First-principles data

Compound & Functional & Remark & Result \\
\hline
gas-phase reaction TiH4 → TiH3 + H & PBE0-D3(BJ) & not checked against measurements & enthalpy of bond dissociation at 298 K 218.7 kJ mol⁻¹; ΔS of reaction at T = 298 K and p = 1 bar 124 J/(mol K) \\
gas-phase reaction WCl5I → WCl5 + I & ωB97M-V//PBE0-D3(BJ) & unsure, as CCSD(T) disagrees; spin-orbit coupling is treated only roughly & enthalpy of bond dissociation at 298 K 25.3 kJ mol⁻¹; reaction Gibbs free energy at 298 K and 1 bar -17 kJ mol⁻¹; reaction Gibbs free energy at 500 K and 1 bar -45 kJ mol⁻¹; reaction Gibbs free energy at 700 K and 1 bar -74 kJ mol⁻¹ \\
the gas-phase reaction ZnH(OH) → Zn(OH) + H & r²SCAN-D4//PBE0-D3(BJ) & - & enthalpy of bond dissociation at 298 K 334.7 kJ mol⁻¹ \\
the gas-phase reaction GeH2(AsH3) → GeH2 + AsH3 & ωB97M(2)//PBE0-D3(BJ) & not checked against measurements & enthalpy of bond dissociation at 298 K 67.9 kJ mol⁻¹ \\
gas-phase reaction GaMe2(StBu) → GaMe2 + StBu & PBE0-D3(BJ) & not checked against measurements & enthalpy of bond dissociation at 298 K 344.9 kJ mol⁻¹; ΔS of reaction at T = 298 K and p = 1 bar 179 J/(mol K) \\
gas-phase reaction SnH2Et2 → SnH2Et + Et & CCSD(T)//PBE0-D3(BJ) & - & enthalpy of bond dissociation at 298 K 273.9 kJ mol⁻¹ \\
the gas-phase reaction InCl3(CO) → InCl3 + CO & ωB97M-V//PBE0-D3(BJ) & this method missed its lab check & enthalpy of bond dissociation at 298 K 31.6 kJ mol⁻¹; reaction Gibbs free energy at 298 K and 1 bar -5 kJ mol⁻¹; reaction Gibbs free energy at 500 K and 1 bar -32 kJ mol⁻¹; reaction Gibbs free energy at 700 K and 1 bar -58 kJ mol⁻¹ \\
the gas-phase reaction Y(SiMe3)3 → Y(SiMe3)2 + SiMe3 & ωB97M-V//PBE0-D3(BJ) & not checked against measurements & enthalpy of bond dissociation at 298 K 228.4 kJ mol⁻¹; reaction Gibbs free energy at 298 K and 1 bar 174 kJ mol⁻¹; reaction Gibbs free energy at 500 K and 1 bar 134 kJ mol⁻¹; reaction Gibbs free energy at 700 K and 1 bar 94 kJ mol⁻¹ \\
the gas-phase reaction BMe3(NH2Me) → BMe3 + MeNH2 & CCSD(T)//PBE0-D3(BJ) & - & enthalpy of bond dissociation at 298 K 79.7 kJ mol⁻¹ \\
the gas-phase reaction AsMe2(NMe2) → AsMe2 + NMe2 & ωB97M-V//PBE0-D3(BJ) & not checked against measurements & enthalpy of bond dissociation at 298 K 236.8 kJ mol⁻¹; reaction Gibbs free energy at 298 K and 1 bar 181 kJ mol⁻¹; reaction Gibbs free energy at 500 K and 1 bar 144 kJ mol⁻¹; reaction Gibbs free energy at 700 K and 1 bar 107 kJ mol⁻¹ \\
gas-phase reaction SiMe3 → SiMe2 + Me & PBE0-D3(BJ) & - & enthalpy of bond dissociation at 298 K 281.7 kJ mol⁻¹; ΔS of reaction at T = 298 K and p = 1 bar 160 J/(mol K) \\
gas-phase reaction ScCl3(C2H4) → ScCl3 + C2H4 & PBE0-D3(BJ) & not checked against measurements & enthalpy of bond dissociation at 298 K 78.8 kJ mol⁻¹; ΔS of reaction at T = 298 K and p = 1 bar 127 J/(mol K) \\
gas-phase reaction P(NMe2)2 → P(NMe2) + NMe2 & ωB97M-V//PBE0-D3(BJ) & not checked against measurements & enthalpy of bond dissociation at 298 K 266.3 kJ mol⁻¹; reaction Gibbs free energy at 298 K and 1 bar 217 kJ mol⁻¹; reaction Gibbs free energy at 500 K and 1 bar 182 kJ mol⁻¹; reaction Gibbs free energy at 700 K and 1 bar 148 kJ mol⁻¹ \\
gas-phase reaction TaCl2(OiPr)3 → TaCl(OiPr)3 + Cl & ωB97M(2)//PBE0-D3(BJ) & - & enthalpy of bond dissociation at 298 K 443.4 kJ mol⁻¹ \\
gas-phase reaction TaF5(NH3) → TaF5 + NH3 & r²SCAN-D4//PBE0-D3(BJ) & not checked against measurements & enthalpy of bond dissociation at 298 K 124.8 kJ mol⁻¹ \\
gas-phase reaction BMe2(NHiPr) → BMe2 + NHiPr & ωB97M-V//PBE0-D3(BJ) & not checked against measurements & enthalpy of bond dissociation at 298 K 552.7 kJ mol⁻¹; reaction Gibbs free energy at 298 K and 1 bar 492 kJ mol⁻¹; reaction Gibbs free energy at 500 K and 1 bar 449 kJ mol⁻¹; reaction Gibbs free energy at 700 K and 1 bar 406 kJ mol⁻¹ \\
gas-phase reaction ZrH4 → ZrH3 + H & ωB97M(2)//PBE0-D3(BJ) & not checked against measurements & enthalpy of bond dissociation at 298 K 300.3 kJ mol⁻¹ \\
gas-phase reaction BH2(NH2) → BH(NH2) + H & PBE0-D3(BJ) & not checked against measurements & enthalpy of bond dissociation at 298 K 425.9 kJ mol⁻¹; ΔS of reaction at T = 298 K and p = 1 bar 122 J/(mol K) \\
gas-phase reaction Zr(NMe2)3(NiPr2) → Zr(NMe2)3 + NiPr2 & ωB97M-V//PBE0-D3(BJ) & not checked against measurements & enthalpy of bond dissociation at 298 K 374.2 kJ mol⁻¹; reaction Gibbs free energy at 298 K and 1 bar 314 kJ mol⁻¹; reaction Gibbs free energy at 500 K and 1 bar 272 kJ mol⁻¹; reaction Gibbs free energy at 700 K and 1 bar 230 kJ mol⁻¹ \\
gas-phase reaction AlF(OH)2 → Al(OH)2 + F & ωB97M(2)//PBE0-D3(BJ) & not checked against measurements & enthalpy of bond dissociation at 298 K 647.6 kJ mol⁻¹ \\
gas-phase reaction AsMe2(OSiMe3) → AsMe2 + OSiMe3 & ωB97M-V//PBE0-D3(BJ) & not checked against measurements & enthalpy of bond dissociation at 298 K 362.0 kJ mol⁻¹; reaction Gibbs free energy at 298 K and 1 bar 310 kJ mol⁻¹; reaction Gibbs free energy at 500 K and 1 bar 273 kJ mol⁻¹; reaction Gibbs free energy at 700 K and 1 bar 236 kJ mol⁻¹ \\
the gas-phase reaction Ti(NMe2)3(OPh) → Ti(NMe2)3 + OPh & CCSD(T)//PBE0-D3(BJ) & not checked against measurements & enthalpy of bond dissociation at 298 K 401.1 kJ mol⁻¹ \\
the gas-phase reaction La(OSiMe3)3 → La(OSiMe3)2 + OSiMe3 & CCSD(T)//PBE0-D3(BJ) & not checked against measurements & enthalpy of bond dissociation at 298 K 532.8 kJ mol⁻¹ \\
gas-phase reaction Bi(NHMe)3 → Bi(NHMe)2 + NHMe & PBE0-D3(BJ) & not checked against measurements & enthalpy of bond dissociation at 298 K 205.9 kJ mol⁻¹; ΔS of reaction at T = 298 K and p = 1 bar 180 J/(mol K) \\